crystal	symmetry	method	surface energy [J/m²]
(101)-oriented HfTa4As5 surface	I4_1	r²SCAN+rVV10	2.15